First-principles data

## niobium tantalum titanium silicide Nb<sub>4</sub>TaTi<sub>3</sub>Si<sub>4</sub> (space group No. 12)
PBEsol results
remark: doubtful: the cell and its end members may not have kept one structure
ΔE<sub>mix</sub> vs. I4/mmm NbTiSi and I4/mmm NbTaSi: -6.323 meV per atom